Computed values

(110)-oriented Co1 Fe1 Ni6 surface in Fm-3m / r2SCAN meta-GGA / surface energy γ 2.6 J m⁻²